Calculated properties

Within r²SCAN+rVV10, Y2Pt3AuAl4 [P-4m2] is found to have a DOS within ~0.4 eV of EF of 0.534 states/eV per atom.

ordered Mg0.5Zn1.5LaIn2 [C222] was studied in HISS, where its DOS within ~0.4 eV of EF equals 0.270 states/eV per atom.

Within DFT-LDA, the S_{Cl} defect (site 3 of 3) in a sheet of VNICl3 (dopant: S, 8.33%) is found to have a net spin magnetic moment per cell of 1.002 Bohr magnetons and a max. atomic spin moment ms of 0.283 Bohr magnetons.

MgBeHg8S4Se6 [C2] was studied in r²SCAN50 (remark: doubtful: it includes the strain energy of another functional's geometry), where its E_mix (ref. MgHg4S2Se3 and BeHg4S2Se3, both Imm2) equals -8.954 meV per atom.

Within DFT (r2SCAN), the (100) facet of In5GaSb6 [C2] (13.7 Å thick layer) is found to have a CBM depth below vacuum of 3.99 eV.

Within hybrid DFT (HSE06), TiRhAs [P-62m] is found to have a calculated band gap Eg of 0.00 eV.

The Zn_{Mn} defect in Heusler Co2MnGa (1 out of 8) was studied in DFT (r2SCAN), where its substitution energy equals 0.74 eV.

The In_{Zn} defect in MgZnSn [Cmc21] (1 out of 8) was studied in GAM (remark: doubtful: it includes the strain energy of another functional's geometry), where its substitution energy equals 0.24 eV.